Calculated properties

Calculations on MnHfF6 (R-3) with AM05 yield a magnetic moment per atom of 0.62 μ_B/atom.
Calculations on CuAgHgI4 (I-4) with r2SCAN+D3(BJ) yield a V/N of 34.4 A^3/atom.
With PBEsol, we obtain for Cu2Ga3 (P-3m1) (on the lattice of Cu2Al3) an electronic density of states near the Fermi level (within about 0.2 eV) of 0.362 states/eV per atom.
Calculations on RbBa2TaO5 (Immm) with r2SCAN+D3(BJ) (remark: doubtful) yield a hole effective mass (harmonic mean over directions) of 3.195 m0.
With BEEF-vdW, we obtain for YRuAl (P-6m2) a lowest optical-branch frequency at the BZ center (negative for an imaginary mode) of 109.0 cm^-1.
With PBEsol, we obtain for MgPbGeO4 (Pmc2_1) a lowest optical-branch frequency at the BZ center (negative for an imaginary mode) of 60.52 cm^-1.
Calculations on KRbLaYS4 (P2/m) with r2SCAN+rVV10 yield a hole effective mass (harmonic mean over directions) of 0.699 m0.
Calculations on InGa2P2As (Imm2) with PET-OMAD-S (machine-learned potential) yield a polycrystalline shear modulus in the Voigt-Reuss-Hill approximation of 35.58 GPa, an aggregate Young's modulus Y (VRH) of 90.91 GPa, a Poisson's ratio from the Hill-averaged bulk and shear moduli of 0.278, a Vickers hardness (empirical model) of 5.373 GPa, an aggregate compressional wave velocity VP of 4.908 km/s and a transverse elastic wave velocity in the polycrystal of 2.724 km/s.
Calculations on Ti2InGa (P4/mmm) with rVV10 yield a V/N of 17.7 A^3/atom.
With HSE06, we obtain for L11 PtCu (R-3m) an electronic density of states near the Fermi level (within about 0.2 eV) of 0.298 states/eV per atom and a mean Fermi velocity ⟨vF⟩ of 10.61 10⁵ m/s.
Calculations on Sc4Co (I4/m) with r2SCAN yield a formation energy from the elements of -0.10 eV/atom.
Calculations on SnPbSi (P3m1) (lattice fixed to that of SnGeSi) with r2SCAN yield a nearest-neighbor distance averaged over all atoms of 2.476 Å and an avg. NN distance at the Pb site (4 neighbors) of 2.626 Å.
Calculations on InGaY2N4 (R3m) (+1.2% strain applied along the [11-20] axis) with LDA yield a calculated minimum direct energy gap of 0.762 eV.
With r2SCAN, we obtain for CsRbTeF6 (P3) (biaxially strained by +1% in the (0001) plane) an E(ε) − E(0) of 0.497 meV per atom and a mean in-plane stress σ∥ (positive = tensile) of 0.428 GPa.
Calculations on BaSrCa2Sn2 (Pmn21) with PBEsol yield an incompressibility of 31 GPa.
With r2SCAN, we obtain for LaYCu2Ge2 (P-3m1) a ρ of 6.753 g/cm^3, a nearest-neighbor distance averaged over all atoms of 2.675 Å, a cell length a of 4.244 Å, a length of lattice vector c of 7.883 Å and an avg. NN distance at the Ge site (3 neighbors) of 2.452 Å.